Computed values

r2SCAN run on IrPtSn4 (space group P4/mmm), under biaxial strain of +1.6% in the (001) plane finished: mean in-plane stress, positive in tension = 2.859 GPa
r2SCAN run on TiV2MoO6 (space group R3), under biaxial strain of -2.4% in the (11-20) plane (remark: doubtful) finished: mean in-plane stress, positive in tension = -5.718 GPa